Computed values

ordered In0.5Al0.5Sb in R3m, #160, P = 1 GPa / GGA-PBE (remark: without LO-TO splitting) / highest zone-center phonon: 306 cm⁻¹
BiSbTe3 in R3m / PBE+D3(BJ) / lattice constant a: 4.330 Å / lattice constant c: 29.91 Å / density: 7.321 g/cm³ / mean distance to the nearest neighbour: 3.063 Å / shortest distance from Bi to its first shell of neighbours: 3.064 Å / longest distance from Bi to its first shell of neighbours: 3.229 Å